Calculated properties

| Formula | Symmetry | Theory | Result |
|---|---|---|---|
| AlCaGe | P-6m2 | DFT-r2SCAN | Ca-3d N(EF) per eV per Ca atom 0.44; Al-3p N(EF) per eV per Al atom 0.23; Ge-4s N(EF) per eV per Ge atom 0.036; Ge-4p N(EF) per eV per Ge atom 0.16 |
| AgRhBa3 | P21/m | DFT-r2SCAN | Ba-5d N(EF) per eV per Ba atom 0.45; Rh-4d N(EF) per eV per Rh atom 0.11; Ag-4d N(EF) per eV per Ag atom 0.010 |
| Ni9RuGa2 | P4/mmm | DFT-r2SCAN | Ni-3d N(EF) per eV per Ni atom 0.75; Ru-4d N(EF) per eV per Ru atom 0.55; Ga-4s N(EF) per eV per Ga atom 0.042; Ga-4p N(EF) per eV per Ga atom 0.18 |
| Bi4GaSr4 | P42/nmc | r2SCAN+rVV10 | Sr-4d N(EF) per eV per Sr atom 0.17; Ga-4s N(EF) per eV per Ga atom 0.003; Ga-4p N(EF) per eV per Ga atom 0.016; Bi-6s N(EF) per eV per Bi atom 0.004; Bi-6p N(EF) per eV per Bi atom 0.79 |